Compound; Symmetry; Case; Method; Result
monoclinic InHg2AgS4; Cm; -; r²SCAN+rVV10; energy of formation -0.36 eV per atom
rhombohedral ordered Hg0.5Zn0.5S; R3m; (11-20)-oriented surface; r²SCAN; ionization potential 5.88 eV